First-principles data

MACE-MPA-0 (machine-learned potential) run on Al3B2P5 (Imm2) finished: formation energy from the elements = -0.32 eV per atom
B1WC run on VSc3O6 (R-3) (remark: doubtful) finished: theoretical widest gap in the density of states around EF = 2.235 eV
r²SCAN run on In5AlMn2Ba2 (I4/mmm) (remark: not the ground state) finished: bulk elastic modulus = 46 GPa
HSE run on CdAg2SiSeTe3 (Cm) finished: theoretical band gap Eg = 1.09 eV